Computed values

C₂SiTi₃ [P6₃/mmc], oxygen trapped by the titanium vacancy, the lowest of the inequivalent Ti sites, O next to 3 Ti, one Si atom moved from its own site to a site of Ti | DFT-r2SCAN (remark: not checked against measurements; the lowest interstitial has a host atom off its site, which may take a high barrier to reach; the lone vacancy reconstructs, with one Si atom moved from its own site to a site of Ti) | Eb of interstitial O to the vacancy (no ZPE, Eb > 0 for attraction): 1.38 eV | E_bind(O_i–vacancy) incl. ZPE (attraction positive): 1.38 eV